Simulation summary

LAK predicts that Pb incorporated on the Ag sublattice (PbAg) in cubic BiAgCs₂F₆ in No. 225 (1 in 4) (remark: doubtful) has a net spin moment of the cell of 0.499 μB and a largest spin moment on one atom of 0.078 μB. PBEsol gives cubic ordered ZnTe₀.₂₅Se₀.₇₅ in No. 215 (remark: doubtful) a mean electronic relative permittivity of 8.151 and a long-wavelength refractive index (mean over directions) of 2.855. rev-vdW-DF2 gives a 2D slab of alpha-titanium(III) chloride in No. 148 (1 layer) a work function of 5.4 eV. LDA gives a sheet of rucklidgeite (PbBi2Te4) in R-3m (1 layer) an ionization energy of 5.5 eV. PBE gives Zr substituting for Hf in Hf2CrN3 in P-3m1 (12.5% Zr) a lattice constant a of 3.171 Å, a lattice constant c of 7.408 Å, a mean distance from the doped site to its 6 nearest neighbours of 2.277 Å and a change in volume per atom of 0.305 %. PBEsol predicts that a hexagonal ordered Zr₀.₅Ti₀.₅N(112̄0) slab in No. 187 (7.7 Å film) has a work function of 3.1 eV. SevenNet-0+D3(BJ) (machine-learned potential) gives a neutral S-on-Mo antisite (SMo) (site 4 of 4) in trigonal ordered MoS₁.₂₅Se₀.₇₅ in No. 156 (36-atom cell, from the pure elements) a formation energy of 4.5 eV. PBEsol predicts that Ge incorporated on the Al sublattice (GeAl) (next to 9 Al and 3 Cu) in rhombohedral Al₃Cu₄ in No. 166 (16.7% Ge) has a lattice constant a of 2.692 Å, a lattice constant c of 44.78 Å, a mean distance from the doped site to its 12 nearest neighbours of 2.747 Å and a change in volume per atom of 1.086 %. r²SCAN+rVV10 gives a sheet of BiSbTe3 in R3m (2 layers) a calculated band gap of 0.6 eV. PBE+D3(BJ) predicts that monoclinic PtSnS₄ in No. 12 has a mean electron effective mass of 0.94 m_e. PBEsol gives monoclinic Fe₆Mn in No. 12 a density of states within about 0.2 eV of the Fermi level of 1.041 states/eV per atom, a spin polarisation near the Fermi level of 50.89 % and a largest spin moment on one atom of 2.249 μB. r2SCAN predicts that α-hexaboron monoxide has a formation energy of -0.8 eV/atom.